Calculated properties

Calculations on Ru6Al5Si in Cmmm, orthorhombic with PET-MAD-S 1.6 (machine-learned potential) yield a V/N of 13.1 Å³ per atom. With r²SCAN+rVV10, we obtain for Bi2GaSbTe6 in Cm, monoclinic a V/N of 33.4 Å³ per atom. Calculations on Pt5Al6 in Immm, orthorhombic with BEEF-vdW yield a V/N of 15.6 Å³ per atom. With GGA-PBEsol, we obtain for CrGe2 in P6222, hexagonal a V/N of 13.5 Å³ per atom. With MS1, we obtain for MgIn2O4 in Cmce, orthorhombic a V/N of 12.5 Å³ per atom. Calculations on ordered TiSi0.75Ge0.25 in P2/m, monoclinic (+4.5% uniaxial strain parallel to [100]) with PET-OMAD-S (machine-learned potential) yield a V/N of 14.8 Å³ per atom. Calculations on Cs2SnF2I4 in I4/mmm, tetragonal with BEEF-vdW yield a V/N of 43.7 Å³ per atom. Calculations on Ta3Pb3C4Ge2 in Pmm2, orthorhombic with GGA-PBEsol yield a V/N of 19.5 Å³ per atom. With GGA-PBEsol, we obtain for HfZrTi2Pd4Cu4Ga4 in I-42m, tetragonal (at 7.5 GPa) a V/N of 14.0 Å³ per atom. Calculations on Y4Ir3Au in P4/mmm with MACE-MPA-0 (machine-learned potential) yield a V/N of 21.1 Å³ per atom. With r²SCAN, we obtain for EuHCl in P4/nmm (+1% uniaxial strain along [110]) a V/N of 18.7 Å³ per atom. With BEEF-vdW, we obtain for Mg3Ni2In2 in R-3m a V/N of 18.4 Å³ per atom.